With hybrid DFT (HSE06), we obtain for a Mn-for-Li substitution in ferroelectric lithium tantalate (remark: this charge state isn't settled) a distance from the Mn atom to its nearest neighbour, O (charge +6) of 1.85 Å, a displacement of the Mn atom from the lattice site (charge +6) of 0.41 Å, a distance from the Mn atom to its nearest neighbour, O (charge +5) of 1.86 Å, a displacement of the Mn atom from the lattice site (charge +5) of 0.38 Å, a distance from the Mn atom to its nearest neighbour, O (charge +4) of 1.86 Å and a displacement of the Mn atom from the lattice site (charge +4) of 0.33 Å.
Calculations on a Mn-for-Ba substitution in rhombohedral barium titanate with hybrid DFT (HSE06) yield a distance from the Mn atom to its nearest neighbour, O (charge -1) of 2.13 Å and a displacement of the Mn atom from the lattice site (charge -1) of 0.93 Å.
Calculations on the Mn interstitial in cubic scandium oxide with hybrid DFT (HSE06) (remark: this charge state isn't settled) yield a distance from the Mn atom to its nearest neighbour, O (charge +4) of 1.90 Å, a distance from the Mn atom to its nearest neighbour, O (charge +3) of 1.93 Å, a distance from the Mn atom to its nearest neighbour, O (charge +2) of 2.12 Å, a distance from the Mn atom to its nearest neighbour, O (charge +1) of 2.16 Å and a distance from the Mn atom to its nearest neighbour, O (charge 0) of 2.20 Å.